DFT results

Task: estimate the r2SCAN+rVV10 result for amorphous Si53B38Zn9 oxide (remark: a learned potential made the glass).
Answer: density 2.358 g/cm³, Young's modulus 48.507 GPa, mean coordination of the cations 3.661, mean bond length 1.578 Å and formation energy -2.707 eV/atom

Q: What does r2SCAN+rVV10 give for amorphous Sn59Zn41 oxide (remark: a learned potential made the glass)?
A: The density is 6.374 g/cm³, the Young's modulus is 122.618 GPa, the mean coordination of the cations is 5.325, the mean bond length is 2.050 Å and the formation energy is -1.705 eV/atom.

Task: estimate the r2SCAN+rVV10 result for a-Al-Y-Hf-O (cation ratio Al:Y:Hf = 48:37:15) (remark: a learned potential made the glass).
Answer: density 5.189 g/cm³, Young's modulus 122.929 GPa, mean coordination of the cations 5.555, mean bond length 2.079 Å and formation energy -3.557 eV/atom

Q: What does r2SCAN+rVV10 give for a-Si35.4O52.3N12.3 (remark: a learned potential made the glass)?
A: The density is 2.47 g/cm³.

Task: estimate the r2SCAN meta-GGA result for amorphous cobalt-zirconium-tantalum alloy (83 at.% Co, 10 at.% Zr and 7 at.% Ta) (remark: a learned potential made the glass; some cells are partly ordered).
Answer: density 9.42 g/cm³

Task: estimate the r2SCAN+rVV10 result for a-Zn-Ga-Sn-O (cation ratio Zn:Ga:Sn = 53:39:8) (remark: a learned potential made the glass).
Answer: density 5.57 g/cm³

Task: estimate the a learned potential result for amorphous Si64Y36 oxynitride with 6% N.
Answer: density 3.407 g/cm³, number density 72.747 atoms/nm³ and mean coordination of the cations 4.907

Task: estimate the a learned potential result for a-Si26.4Y11.9O43.8N17.9.
Answer: density 3.493 g/cm³, number density 76.513 atoms/nm³ and mean coordination of the cations 4.764